First-principles data

RPBE-D3//r2SCAN+rVV10 predicts that atomic O adsorbed on hydroxylated tetragonal SrTiO3(001), SrO-ended, with 3.3 OH that bridge two Sr and 3.3 lattice OH per nm² (surface concentration 0.83E14 cm-2) (remark: not checked against measurements; the real surface's reconstruction is left out; the surface is metastable, as it has a lower form; a bond of the surface opens) has an adsorption energy E_ads (negative = exothermic) of -2.58 eV and an adsorption energy relative to ½ O2 of 0.31 eV.

r2SCAN+rVV10 gives monoclinic (P21/c) HfO2 with Bi on 6.25% of the cation sites and compensating vacancies on 1.56% of the O sites (stress-free, one quasi-random Hf30Bi2O63 cell) (remark: not checked against measurements) a bulk modulus (Voigt–Reuss–Hill average) of 169 GPa and a Hill average of the shear modulus, μ_H of 97 GPa.

r2SCAN gives Ti-terminated L10 TiAl(001) with a flat, clean surface ((1×1) slab) (remark: not checked against measurements; a lower electronic state was found but not used) a proportion of electrons scattered into another band on reflection of 0.01.

LDA predicts that polar orthorhombic (Pca21) HfO2 with Y on 6.25% of the cation sites, Sc on 6.25% of the cation sites and compensating vacancies on 3.12% of the O sites (stress-free, one quasi-random Hf28Y2Sc2O62 cell) (remark: not checked against measurements) has a bulk modulus (Voigt–Reuss–Hill average) of 227 GPa and a Hill average of the shear modulus, μ_H of 102 GPa.

r2SCAN predicts that the 11 O atoms (those within 4 Å of the defect) at an O vacancy (charge +2; the missing O was bonded to 1 In and 3 Zn; nearest metals Zn at 2.0 Å, Zn at 2.0 Å, Zn at 2.3 Å, In at 2.4 Å and In at 3.3 Å) in amorphous multicomponent oxide with In, Ga and Zn cations in a mole ratio of 1:1:2 (remark: not checked against measurements; a learned potential made the glass; includes a lasting rearrangement of the glass; without the cell's charged background, about 0.2 eV higher per unit of positive charge) has an initial-state ⟨E_B(defect) − E_B(no defect)⟩ for the O 1s level of the same atoms of 0.32 eV.

r2SCAN gives an O atom (bonded to 1 In and 3 Zn; 3.94 Å from the defect) at an O vacancy holding two H (charge 0; as two H on metals; the missing O was bonded to 1 In, 1 Ga and 1 Zn; nearest metals Ga at 1.8 Å, Zn at 2.2 Å, In at 2.3 Å, Zn at 2.8 Å and Ga at 3.6 Å) in non-crystalline InGaZnO4 (remark: such values missed their lab check; a learned potential made the glass; includes a lasting rearrangement of the glass) a C_Q (e²qQ/h) of ¹⁷O of 1.62 MHz and an electric field gradient asymmetry parameter of 0.73.

RPBE//rev-vdW-DF2 gives atomic Si adsorbed on Si-terminated C54-TiSi2(111) precovered with 8.8 Si per nm² (slab cell with a surface area of 1.36 nm²) (remark: the same calculation in rev-vdW-DF2 missed its lab check on clean surfaces; the surface itself rearranges) an adsorption energy penalty vs. the clean surface (positive = weaker binding) of 0.37 eV.

ωB97M-V/SMD//B3LYP-D4 predicts that the aqueous cleavage of the Al-O bond of Al(OH)2(H2O)-OSi(OH)3 (a cluster model of a silicate of Al) by HF with H3O⁺ (3 further explicit waters, etchant at 1 mol/L, its parts already together, a path on which the metal first binds the new group) (remark: this method missed its lab check; the change with temperature is unreliable; the metal has fewer neighbors than in many solids, so may react far more easily than its film; the metal may hold too few waters; ωB97M-V's barriers on metals are below measured ones; forms with a further bridge, which can be much lower, were left out) has an effective activation Gibbs energy at 80 °C (maximum rise above the lowest preceding minimum, reactants included) of 78.5 kJ mol⁻¹ and a log10 k (Eyring, per bond, k in s⁻¹, 80 °C, 1 M preassociated etchant) of 1.3.

HSE06-D3(BJ)//r2SCAN+rVV10 predicts that the etch step (*O)4Si + H2O(g) → (*O)3Si(OH) + *OH (H2O breaking the Si-O back bond) on bare α-quartz SiO2(0001), closed by siloxane bridges (A_cell = 1.44 nm²) (remark: not checked against measurements) has an energy change on adsorption of the intact reactant (negative if bound) of -0.18 eV, a product energy relative to the separated reactants of 1.85 eV and a reaction energy from separated reactants to product at the most favorable site found of 1.64 eV.

r2SCAN+rVV10 predicts that the reaction N-H* + Hf(NMe2)4 → N-Hf(NMe2)3* + HNMe2 (Hf(NMe2)4 = tetrakis(dimethylamido)hafnium) at a full inhibitor layer of acetic acid (bound by AcOH + NH2* → C2H3O2* + NH3; 4.3 per nm²) on amorphous Si3N4 with 4.3 NH2 and 4.3 NH per nm² (1.16 nm² cell) (remark: one patch of a glass that a learned potential made; the slab has a lower form) has a net Bader charge of the reacting H atom at the TS of 0.46 e and a net Bader charge of the reacting Hf atom at the TS of 2.40 e.

ωB97M-V//r2SCAN+rVV10 gives the reaction O-H* + HfI4 → O-HfI3* + HI (first ligand exchange) on hydroxylated monoclinic HfO2(-111) with 2.3 terminal and 2.3 bridging OH/nm² (in-plane supercell area 1.31 nm²) (remark: not checked against measurements) a reaction energy ΔE, separated reactants → separated products of -1.84 eV, an E(separated products, best site found) − E(separated reactants) of -2.54 eV, a reaction energy to the adsorbed product state, referenced to the separated reactants, before desorption of -2.57 eV and an energy of desorption of the gaseous product of 0.73 eV.

optB88-vdW//rev-vdW-DF2 predicts that atomic Ni adsorbed on Al/Ni-terminated NiAl(110) precovered with 2.1 I per nm² (slab cell with a surface area of 0.94 nm²) (remark: the same calculation in rev-vdW-DF2 missed its lab check on clean surfaces) has a formation energy, Ni(s) reference of 0.59 eV and an adsorption energy penalty vs. the clean surface (positive = weaker binding) of -0.33 eV.

r2SCAN-D4//ωB97X-D3(BJ) gives the reactant adduct of the vapor-phase abstraction step HfCl4 + SiCl3 → HfCl3 + SiCl4 (total electron spin 1/2) (remark: not checked against measurements; strong spin-orbit coupling is left out) an enthalpy relative to the separated reactants at 298 K of -20.4 kJ mol⁻¹.

PBEsol (partly with r2SCAN force constants) + T-matrix and Boltzmann transport predicts that the B_As defect in zincblende gallium(III) arsenide (1×10²⁰ cm⁻³ of defects in the -2 charge state, neglecting phonon-carrier scattering) (remark: the same calculation in r2SCAN missed its lab check on dopants that give free carriers; the defect's scattering is probably a little low) has a lattice thermal conductivity at room temperature with defect scattering from force-constant changes only of 30.0 W/m·K.

RPBE on r2SCAN geometries gives Ir at an W site in a-W2N (avg. over sites) (remark: not checked against measurements; a learned potential made the glass; some hops end in hardly any well; sites were chosen for an easy hop of the host's atom) an activation barrier for a jump into an adjacent vacant W site of 1.61 eV.

r2SCAN predicts that interstitial H in amorphous In-Ga-Zn-O with an In:Ga:Zn atomic ratio of 2:1:3 (charge -1, with H bonded to Zn at 1.87 Å, In at 1.88 Å, Zn at 2.08 Å, Zn at 2.17 Å, and 2.35 Å from the nearest O) (remark: a learned potential made the glass; this method's wavenumbers just missed their lab check) has a frequency of the highest harmonic H mode of 1386 1/cm and a net Bader charge of H of -0.47 e.